Simulation summary

Task: estimate the transition-state theory on HSE06-D3(BJ)//r2SCAN+rVV10 result for the reaction N-H* + HfCl4 → N-HfCl3* + HCl at a full inhibitor layer of 1,2,4-triazole (bound by triazole + NH2* → C2H2N3* + NH3; 3.4 per nm²), less one molecule per cell, on amorphous Si3N4 with 4.3 NH2 and 4.3 NH per 100 Å² of surface (supercell area 1.16 nm², p_gas = 10 Pa) (remark: not checked against measurements; an unconfirmed saddle; its edge-sharing tetrahedra may be unusually reactive; one patch of a glass that a learned potential made; the slab has a lower form; with estimated vibrations).
Answer: log10 of the net rate per site in s⁻¹, ignoring competing reactions (150 °C) -13.8, log10 of the net rate per site in s⁻¹, ignoring competing reactions (250 °C) -8.7 and log10 of the net rate per site in s⁻¹, ignoring competing reactions (350 °C) -5.3

Task: estimate the DFT-r2SCAN result for Sr5Al9 in R-3m (cell and coordinates from the r²SCAN meta-GGA).
Answer: ballistic conductance per area (across the (0001) plane) 0.131 ×10¹⁵ S/m², ballistic conductance per area (across the (10-10) plane) 0.349 ×10¹⁵ S/m², ballistic conductance per area (across the (11-20) plane) 0.354 ×10¹⁵ S/m² and ballistic conductance per area (across the (10-11) plane) 0.347 ×10¹⁵ S/m²

Q: What does DFT-HSE06 give for C on O's site in monoclinic HfO2 in P21/c (charge -1, spin 1/2, on the O site with 4 Hf at a mean 2.20 Å, about C1 symmetry, nucleus: Hf with 6 O at 2.04 to 2.27 Å and 1 C at 2.27 Å, 2.27 Å from the atom with the most spin) (remark: this charge is never the stable one)?
A: The net spin on the atom (in its Voronoi cell) is 0.093 electrons, the net s spin on the atom (in its PAW sphere) is 0.004 electrons, the net p spin on the atom (in its PAW sphere) is 0.010 electrons and the net d spin on the atom (in its PAW sphere) is 0.074 electrons.

Q: What does DD-PBE0 on HSE06 geometries give for Sn on Si's site next to a vacancy of O in alpha-quartz SiO2 in P3221 (charge +1, spin 1/2, about C1 symmetry, nucleus: Si with 4 O at 1.60 to 1.62 Å, 3.31 Å from the atom with the most spin) (remark: this charge is never the stable one; the isotropic part lacks core polarization)?
A: The isotropic ²⁹Si hyperfine coupling a is -21.1 MHz and the axial ²⁹Si hyperfine coupling b (A∥ = a + 2b) is -1.97 MHz.

Q: What does PBEsol on HSE06 geometries give for O in an interstitial position complexed with N in an interstitial position (O_i–N_i) in silicon (charge 0, spin 1/2, about Cs symmetry, nucleus: Si with 1 N at 1.72 Å and 2 Si at 2.29 Å, with the most spin) (remark: this charge is never the stable one)?
A: The net spin on the atom (in its Voronoi cell) is 0.312 electrons.

Q: What does harmonic transition-state theory on rev-vdW-DF2 give for HCl* dissociation into Cl* and H* on O-covered Mo(110) (10.7 O atoms nm⁻²) (supercell area of 1.12 nm²) (remark: this method missed its lab check on clean surfaces' barriers; an adsorbed state may be short-lived; the layer has a lower arrangement that the search missed; the saddle is mainly another motion than the bond's breaking)?
A: The log10 of the forward rate constant in s⁻¹ (200 °C) is 9.9, the log10 of the forward rate constant in s⁻¹ (300 °C) is 10.4 and the log10 of the forward rate constant in s⁻¹ (400 °C) is 10.7.

Task: estimate the rev-vdW-DF2 result for the reaction CNH2* → CNH* + H* on N/Ti-terminated TiN(100).
Answer: N-H distance in the transition state (breaking bond) 1.36 Å, magnitude of the transition state's imaginary frequency (rigid slab) 1466 cm-1, net Bader charge on the adsorbate in the transition state 0.02 e and zero-point correction to the forward barrier -0.16 eV

Task: estimate the ωB97X-D3(BJ) result for gaseous BOBr⁻ (doublet, anion of: bromooxoboron).
Answer: B-O distance 1.237 Å, B-Br distance 2.213 Å and Br-B-O angle 128 degrees

Task: estimate the DFT (LDA) result for polar orthorhombic (Pca21) Hf0.5Zr0.5O2 with Sr on 3.12% of the cation sites and compensating vacancies on 1.56% of the O sites (stress-free, one quasi-random Zr16Hf15SrO63 cell) (remark: not checked against measurements).
Answer: Hill bulk modulus 220 GPa and Hill shear modulus 107 GPa

Task: estimate the r2SCAN with HSE06 band edges result for Na on the Al site (Na_Al) in aluminum nitride (atoms exchanged with reservoirs of the pure elements) (remark: not converged with the cell's size; not checked against measurements).
Answer: formation energy with Fermi level in mid gap 5.54 eV and most stable charge with Fermi level in mid gap -2 e

Task: estimate the DFT-r2SCAN result for an O atom (bonded to 3 Ga; 3.39 Å from the defect) (the lower in coupling of 2 such) at interstitial H (charge -1; as a hydroxyl; nearest metals Ga at 2.0 Å, Ga at 2.5 Å, Ga at 2.5 Å, Ga at 3.1 Å and Ga at 3.7 Å) in amorphous Ga2O3 (remark: such values missed their lab check; a learned potential made the glass; metals trap two of the electrons, and in HSE06 such forms are almost never as stable as charge +1).
Answer: quadrupole coupling C_Q of ¹⁷O 5.63 MHz and field-gradient asymmetry η 0.20

Q: What does DFT-r2SCAN give for an O atom (bonded to 1 In, 1 Ga and 1 Zn; 3.15 Å from the defect) at an O vacancy (charge 0; the missing O was bonded to 2 In and 2 Zn; nearest metals In at 1.4 Å, Zn at 2.0 Å, Zn at 2.0 Å, Zn at 3.3 Å and Ga at 3.3 Å) in melt-quenched amorphous InGaZnO4 (quench rate 270 K/ps) (remark: not checked against measurements; a learned potential made the glass; the structure isn't a minimum in HSE06; includes a lasting rearrangement of the glass; with the core hole its sign may differ)?
A: The initial-state O 1s binding-energy shift (relative to its element's mean in the defect-free film) is 0.01 eV and the initial-state O 1s binding-energy shift (relative to the same atom without the defect) is 0.10 eV.

Q: What does r2SCAN-D4//ωB97X-D3(BJ) give for the gas-phase dissociative electron attachment e⁻ + GeMe3Et → GeMe2Et⁻ + CH3 (remark: not checked against measurements)?
A: The thermochemical threshold energy at 0 K is 1.99 eV.

Q: What does RPBE//rev-vdW-DF2 give for the Zn(C2H5)2F* fragmentation step giving Zn(C2H5)F* + C2H5* on an Ru(0001) slab (remark: this method puts whole depositions too far uphill)?
A: The reaction energy (each species adsorbed separately) is -0.91 eV.

Q: What does RPBE give for an adsorbed Ru monomer on compressively strained Ta(110) (3%, biaxial) (remark: not checked against measurements)?
A: The hopping diffusion barrier in the easiest direction is 0.615 eV.

Q: What does PBEsol ΔSCF on r2SCAN+rVV10 geometries give for a Cl atom (bonded to Si, and to Mg of the surface; one of 4 alike) of intact adsorbed SiCl4 on pristine MgO(100) (θ = 0.71 nm⁻²) (remark: not checked against measurements; a bond of the surface opens)?
A: The core-level Cl 2p3/2 binding-energy shift (relative to Cl bonded to Si in gaseous SiCl4) is -2.81 eV.

Task: estimate the B3LYP-D4/C-PCM result for the third transition state in the aqueous cleavage of the Si-N bond of Si(NH2)2F-NHSiH3 (a cluster model of silicon nitride) by water (helped by F⁻) (3 further explicit waters, etchant at 1 mol/L, associative path; at this point: 2 H transfers).
Answer: Si-N distance (bond to the leaving group) 1.930 Å and magnitude of the imaginary frequency 552 cm-1

Task: estimate the DFT-HSE06 result for molecular O2 trapped interstitially in an amorphous In/Ga/Zn oxide, In:Ga:Zn = 4:1:1 (remark: a learned potential made the glass; not checked against measurements, and a related check on crystals missed).
Answer: standard deviation over sites beside voids of the transition level (0/-2) 0.19 eV, standard deviation over sites beside voids of the transition level (0/-1) 0.19 eV and standard deviation over sites beside voids of the transition level (-1/-2) 0.36 eV

Task: estimate the r2SCAN on r2SCAN+rVV10 geometries result for a freestanding ZrO2 membrane with (110) faces and 6 cation layers, derived from the tetragonal P42/nmc polymorph (reference cell for hkl: 3.6 × 3.6 × 5.2 Å, adsorbate loading per face: 1 HF per 26 Å²) (remark: not checked against measurements).
Answer: energy of the crystal that it was cut from relative to the bulk monoclinic (P21/c) phase 79.8 meV per cation

Task: estimate the ωB97X-D3(BJ) result for gaseous Nb(vinyl)F4 (name: tetrafluoro(vinyl)niobium).
Answer: largest F-Nb-F angle 172 degrees

Q: What does transition-state theory on r2SCAN+rVV10 give for trimethylgallium adsorbed on a full inhibitor layer of (dimethylamino)trimethylsilane (bound by SiMe3(NMe2) + H* → SiC3H9* + C2H7N; 2.7 per nm²), less one molecule per cell, on amorphous Al2O3 with 7.2 OH per nm² (1.11 nm² cell, gas at 10 Pa) (remark: not checked against measurements; one patch of a glass that a learned potential made; the slab has a lower form; with estimated vibrations)?
A: The log10 of the equilibrium fractional coverage by the intact molecule, ignoring reactions (250 °C) is -3.3.

Task: estimate the RPBE result for the asymmetric 40.5° grain boundary (5 -14 3)/(-5 -13 6) (Σ23) in bcc W (remark: not checked against measurements).
Answer: grain boundary energy 2.45 J/m²

Task: estimate the r2SCAN (VASP) result for As on Si's site at the intrinsic stacking fault on (111) in SiC in F-43m (charge +1) (remark: not checked against measurements; uncertain by about 0.01 eV from the potential step across the fault).
Answer: segregation energy (on the site nearest the fault plane, negative if bound, from the side of the polar fault on which the guest's energy is lower) 0.139 eV and segregation energy (on the lowest site near the fault, negative if bound, from the side of the polar fault on which the guest's energy is lower) 0.032 eV

Q: What does PBE0-D3(BJ)/SMD//B3LYP-D4 give for the aqueous reaction H2O + Zr(OH)3(OZrF3) → ZrF3(OH) + Zr(OH)4 (undissociated molecules at 1 mol/L in pure water, no explicit solvent) (remark: checked against only a few measurements)?
A: The Gibbs energy of reaction at 25 °C is 12.0 kJ/mol.